DFT results

## ordered Sn3SbTe0.5Se1.5 (space group P-1), neutral Sn vacancy defect (VSn) (next to 3 Sb and 3 Se), 36-atom cell, μi = μi(pure element)
r2SCAN results
remark: doubtful: the cells may differ in a second way, such as a distortion that only some of them made, so their differences needn't come from the stated change
formation energy: 0.50 eV

## Ca8PdAu5 (space group I-4), neutral Au vacancy defect (VAu) (site 1 of 2), 28-atom cell, μi = μi(pure element)
vdW-DF-C09 results
formation energy: 1.66 eV

## Ba2Pd4ZnAs3 (space group P-4m2), neutral Zn-on-As antisite defect (ZnAs) (5-fold site), 30-atom cell, μi = μi(pure element)
HSE06 results
remark: doubtful: it includes the strain energy of another functional's geometry
formation energy: 0.55 eV

## SnGeSe3 (space group P2_1/c), neutral Ge vacancy defect (VGe), 40-atom cell, μi = μi(pure element)
SevenNet-0 (machine-learned potential) results
remark: doubtful: it includes the strain energy of another functional's geometry
formation energy: 1.69 eV

## Sr5Al6 (space group P-6m2), neutral Sr vacancy defect (VSr) (14-fold site), 33-atom supercell, Al-rich conditions
HSE06 results
remark: doubtful: it includes the strain energy of another functional's geometry
formation energy: 1.10 eV

## Cd2OTe (space group I-42d), neutral O vacancy defect (VO), 32-atom cell, μi = μi(pure element)
PBEsol results
formation energy: 2.73 eV

## Pd12In3Sb (space group P4/mmm), neutral In vacancy (site 2 of 2), 32-atom cell, from the pure elements
PBEsol results
formation energy: 3.63 eV

## ordered Zr2CSi0.5Sn0.5 (space group P-6m2), neutral C vacancy defect (VC), 32-atom cell, μi = μi(pure element)
LDA results
remark: doubtful: it includes the strain energy of another functional's geometry
formation energy: 3.31 eV

## BaAlSiF (space group P4/nmm), neutral Ba vacancy, 32-atom cell, from the pure elements
SevenNet-0 (machine-learned potential) results
formation energy: 3.22 eV

## In5Al2PAs6 (space group Imm2), neutral As vacancy defect (VAs) (site 1 of 6), 28-atom cell, μi = μi(pure element)
PET-OMat-S (machine-learned potential) results
formation energy: 3.32 eV

## Ti2NiAl (space group P4/mmm), neutral Ni vacancy, 32-atom cell, from the pure elements
HSE06 results
remark: doubtful: it includes the strain energy of another functional's geometry
formation energy: 1.66 eV

## Rb2PtH4 (space group P4_2/mnm), neutral Rb vacancy defect (VRb), 56-atom cell, μi = μi(pure element)
PBEsol results
formation energy: 3.89 eV